formula & space group & system & theory & lattice constant a [angstrom] & cell length b [angstrom] & cell length c [angstrom] & doped-site bond distance d_avg, averaged over the 12 nearest neighbours [angstrom] & relative variation of the volume per atom [%] \\
\hline
intermetallic AgAl5 & #12 & Al-site In (next to 2 Ag and 10 Al), 1 out of 30 & r²SCAN & 14.79 & 2.911 & 4.819 & 2.917 & 1.537 \\